First-principles data

[r2SCAN] Ba2Cu2ThS5 [C2/m]: Debye velocity vD = 2.57 km s⁻¹, highest acoustic velocity v_max over all propagation directions = 4.56 km s⁻¹, speed of the slowest acoustic mode in its slowest direction = 1.84 km s⁻¹, characteristic acoustic impedance of the polycrystalline material = 22.6 MRayl, minimum lattice thermal conductivity at room temperature (Cahill model) = 0.56 W/(m K)
[r²SCAN+rVV10] HeK₂SiF₆ [Fm3̄m]: Debye velocity vD = 2.39 km s⁻¹, highest acoustic velocity v_max over all propagation directions = 4.63 km s⁻¹, speed of the slowest acoustic mode in its slowest direction = 1.81 km s⁻¹, characteristic acoustic impedance of the polycrystalline material = 11.5 MRayl, minimum lattice thermal conductivity at room temperature (Cahill model) = 0.78 W/(m K)
[PBEsol] Zr₃Be₅Zn [P6̄2m] (remark: metallic, and in good metals electrons carry most of the heat): Debye velocity vD = 4.65 km s⁻¹, highest acoustic velocity v_max over all propagation directions = 7.18 km s⁻¹, speed of the slowest acoustic mode in its slowest direction = 3.64 km s⁻¹, characteristic acoustic impedance of the polycrystalline material = 35.4 MRayl, minimum lattice thermal conductivity at room temperature (Cahill model) = 1.21 W/(m K)
[PBEsol] Tl2HgBr4 [Pbam]: Debye velocity vD = 1.09 km s⁻¹, highest acoustic velocity v_max over all propagation directions = 2.23 km s⁻¹, speed of the slowest acoustic mode in its slowest direction = 0.72 km s⁻¹, characteristic acoustic impedance of the polycrystalline material = 13.8 MRayl, minimum lattice thermal conductivity at room temperature (Cahill model) = 0.22 W/(m K)
[r²SCAN+rVV10] RbAgBi2Se4 [R-3m]: Debye velocity vD = 1.73 km s⁻¹, highest acoustic velocity v_max over all propagation directions = 3.33 km s⁻¹, speed of the slowest acoustic mode in its slowest direction = 1.38 km s⁻¹, characteristic acoustic impedance of the polycrystalline material = 22.1 MRayl, minimum lattice thermal conductivity at room temperature (Cahill model) = 0.37 W/(m K)
[r²SCAN+rVV10] CuGaSiSe₄ [I4̄]: Debye velocity vD = 2.74 km s⁻¹, highest acoustic velocity v_max over all propagation directions = 4.62 km s⁻¹, speed of the slowest acoustic mode in its slowest direction = 1.98 km s⁻¹, characteristic acoustic impedance of the polycrystalline material = 21.8 MRayl, minimum lattice thermal conductivity at room temperature (Cahill model) = 0.61 W/(m K)
[PBEsol] LaHgCd [P6₃/mmc] (remark: metallic, and in good metals electrons carry most of the heat): Debye velocity vD = 1.88 km s⁻¹, highest acoustic velocity v_max over all propagation directions = 3.66 km s⁻¹, speed of the slowest acoustic mode in its slowest direction = 1.46 km s⁻¹, characteristic acoustic impedance of the polycrystalline material = 31.2 MRayl, minimum lattice thermal conductivity at room temperature (Cahill model) = 0.41 W/(m K)
[r2SCAN] Li₅Ca₃MnN₆ [P31m]: Debye velocity vD = 4.81 km s⁻¹, highest acoustic velocity v_max over all propagation directions = 8.27 km s⁻¹, speed of the slowest acoustic mode in its slowest direction = 3.67 km s⁻¹, characteristic acoustic impedance of the polycrystalline material = 20.6 MRayl, minimum lattice thermal conductivity at room temperature (Cahill model) = 1.37 W/(m K)
[r2SCAN] RbFeO(SO₄) [P2₁]: Debye velocity vD = 2.27 km s⁻¹, highest acoustic velocity v_max over all propagation directions = 3.99 km s⁻¹, speed of the slowest acoustic mode in its slowest direction = 1.66 km s⁻¹, characteristic acoustic impedance of the polycrystalline material = 10.9 MRayl, minimum lattice thermal conductivity at room temperature (Cahill model) = 0.61 W/(m K)
[r2SCAN] KCuC₂ [P4₂/mmc]: Debye velocity vD = 1.85 km s⁻¹, highest acoustic velocity v_max over all propagation directions = 9.15 km s⁻¹, speed of the slowest acoustic mode in its slowest direction = 0.88 km s⁻¹, characteristic acoustic impedance of the polycrystalline material = 11.2 MRayl, minimum lattice thermal conductivity at room temperature (Cahill model) = 0.65 W/(m K)
[r2SCAN] EuTiNb2N4 [P-3m1] (remark: metallic, and in good metals electrons carry most of the heat): Debye velocity vD = 4.91 km s⁻¹, highest acoustic velocity v_max over all propagation directions = 7.88 km s⁻¹, speed of the slowest acoustic mode in its slowest direction = 3.99 km s⁻¹, characteristic acoustic impedance of the polycrystalline material = 61.7 MRayl, minimum lattice thermal conductivity at room temperature (Cahill model) = 1.40 W/(m K)
[r2SCAN] UMoB₄ [Pbam] (remark: metallic, and in good metals electrons carry most of the heat): Debye velocity vD = 4.91 km s⁻¹, highest acoustic velocity v_max over all propagation directions = 7.33 km s⁻¹, speed of the slowest acoustic mode in its slowest direction = 3.85 km s⁻¹, characteristic acoustic impedance of the polycrystalline material = 69.7 MRayl, minimum lattice thermal conductivity at room temperature (Cahill model) = 1.44 W/(m K)
[PBE] CrBe2 [P63/mmc]: Debye velocity vD = 6.79 km s⁻¹, highest acoustic velocity v_max over all propagation directions = 9.18 km s⁻¹, speed of the slowest acoustic mode in its slowest direction = 6.03 km s⁻¹, characteristic acoustic impedance of the polycrystalline material = 39.0 MRayl, minimum lattice thermal conductivity at room temperature (Cahill model) = 1.76 W/(m K)
[r2SCAN] Y₃BiO₄Br₄ [P4mm]: Debye velocity vD = 1.90 km s⁻¹, highest acoustic velocity v_max over all propagation directions = 4.94 km s⁻¹, speed of the slowest acoustic mode in its slowest direction = 1.42 km s⁻¹, characteristic acoustic impedance of the polycrystalline material = 18.5 MRayl, minimum lattice thermal conductivity at room temperature (Cahill model) = 0.51 W/(m K)
[r2SCAN] PdF₂ [P3̄1m]: Debye velocity vD = 2.23 km s⁻¹, highest acoustic velocity v_max over all propagation directions = 5.02 km s⁻¹, speed of the slowest acoustic mode in its slowest direction = 1.41 km s⁻¹, characteristic acoustic impedance of the polycrystalline material = 26.8 MRayl, minimum lattice thermal conductivity at room temperature (Cahill model) = 0.77 W/(m K)
[r2SCAN] KZr₃Te₆ [R3̄] (remark: metallic, and in good metals electrons carry most of the heat): Debye velocity vD = 1.58 km s⁻¹, highest acoustic velocity v_max over all propagation directions = 3.58 km s⁻¹, speed of the slowest acoustic mode in its slowest direction = 1.05 km s⁻¹, characteristic acoustic impedance of the polycrystalline material = 12.7 MRayl, minimum lattice thermal conductivity at room temperature (Cahill model) = 0.28 W/(m K)